HSE06 gives BaMnCoP2 [I-4m2] a volume of 17.6 Å3/atom.
HSE06 predicts that a P substitutional on S (P_S) (site 2 of 2) in a sheet of ordered InSe0.75S0.25 (1/4 substitution) has a calculated largest energy gap near the Fermi level of 1.108 eV, a calculated occupied-unoccupied gap of 0.907 eV, a cell spin magnetic moment of 1 μ_B and a highest spin moment of any atom of 0.400 μ_B.
HSE06 gives La2YAg [C2/m] a mean density of states in a window of roughly ±0.4 eV centred on E_F of 0.939 states/eV per atom.
r²SCAN gives the (1 0 1) surface of CrAl [P4/nmm] (d_slab = 10.6 Å) an average nearest-neighbor distance ⟨d_NN⟩ of 2.422 Å, a z_max − z_min of the slab's atomic positions of 9.306 Å and a shortest interatomic contact of 2.201 Å.
HISS gives a neutral vacancy on the Mg sublattice (V_Mg) (site 2 of 7) in Mg14NiSn [Amm2] (32-atom supercell) a mean density of states in a window of roughly ±0.4 eV centred on E_F of 0.316 states/eV per atom.
r²SCAN predicts that the (0 0 1) surface of MoGe2O6 [C2/c] (d_slab = 5.3 Å) has a net spin moment of 0.00 μB per atom.
PET-MAD-S 1.6 (machine-learned potential) gives CaCd3Zn2N2As2 [Pm] a volume of 18.0 Å3/atom.
TM gives the (10-10) surface of BaIrRh2In4 [R-3m] (d_slab = 6.5 Å) an electron work function of 3.68 eV.
r²SCAN+rVV10 predicts that Bi substituting for Te (next to 3 Ge and 3 Sb) in GeSb2Se2Te2 [Cm] (1 in 12) has a unit-cell parameter a of 7.114 Å, a length of lattice vector b of 4.125 Å, a unit cell dimension c of 27.16 Å, an average nearest-neighbor distance at the 6-coordinate dopant site of 3.098 Å and a volume change per atom of -0.490 %.
DSH predicts that In4HfSn2O12 [P1] has a threshold energy for strong absorption (10 per micrometer) of 5.238 eV, a power reflection coefficient at 589 nm of 10.05 %, a refractive index n (λ = 589 nm) of 1.928, an optical extinction coefficient at a wavelength of 589 nm of 0.000, a refractive index n (λ = 193 nm) of 2.265 and an optical extinction coefficient at a wavelength of 193 nm of 0.361.
r²SCAN gives a Hg substitutional on Al (Hg_Al) (site 1 of 3) in ordered Mg0.5Zn1.5LaAl2 [C222] (1/12 substitution) an energy of substitution of 0.31 eV.
HSEsol+SOC gives the (11-20) surface of TiVMo2N4 [P3m1] (d_slab = 7.0 Å) a calculated energy gap of 0.00 eV.
PBEsol gives the (1 0 1) surface of Nb5VW4 [P4/mmm] (d_slab = 9.4 Å) a mean density of states in a window of roughly ±0.2 eV centred on E_F of 0.975 states/eV per atom.
PBEsol predicts that the (1 0 1) surface of Y2Sc4Sn3O2 [I4/mmm] (d_slab = 4.3 Å) has an electron work function of 2.87 eV.
r²SCAN predicts that the (1 1 0) surface of MnAuAg [I4mm] (d_slab = 4.7 Å) has an average nearest-neighbor distance ⟨d_NN⟩ of 2.756 Å, a z_max − z_min of the slab's atomic positions of 2.596 Å and a shortest interatomic contact of 2.730 Å.
MACE-MPA-0 (machine-learned potential) predicts that RhAsS [Pmn21] has an E_f of -0.59 eV per atom.
HSEsol gives a neutral vacancy on the Ti sublattice (V_Ti) (14-fold site) in Ti6CoGa2 [P-62m] (27-atom supercell) a mean density of states in a window of roughly ±0.4 eV centred on E_F of 0.738 states/eV per atom.
HSE06 gives the (1 0 0) surface of FeSO4 [Pmn21] (d_slab = 11.9 Å) (remark: not the ground state) a CBM depth below vacuum of 2.99 eV.
r²SCAN predicts that a Cl substitutional on O (Cl_O) in NiPtO3 [R-3] (1/24 substitution) (remark: not the ground state) has a unit-cell parameter a of 5.185 Å, a unit cell dimension c of 13.87 Å, an average nearest-neighbor distance at the 4-coordinate dopant site of 2.290 Å and a volume change per atom of 2.927 %.
PET-OMat-S (machine-learned potential) gives a Ga substitutional on Sn (Ga_Sn) in In3Sn [P4/mmm] (1/8 substitution) (remark: doubtful: it relaxed to a cell whose proportions differ from the given one's by over 8%) an energy of substitution of 0.11 eV.
optB88-vdW gives a neutral vacancy on the Sr sublattice (V_Sr) (next to 4 Au and 8 Ge) in Sr2AuGe3 [Fmmm] (24-atom supercell) a mean density of states in a window of roughly ±0.4 eV centred on E_F of 0.331 states/eV per atom.
HSE06 predicts that a neutral In-on-Cu antisite in IrCuIn4 [P4/mmm] (24-atom cell) has a mean density of states in a window of roughly ±0.4 eV centred on E_F of 0.356 states/eV per atom.
rev-vdW-DF2 predicts that BiSbSTe2 [Cm] has a harmonic mean of the directional hole effective masses of 0.279 m_e.
vdW-DF-C09 gives the (100) surface of Sn3O4 [Pbam] (18.2 Å film) a VBM depth below vacuum of 5.33 eV.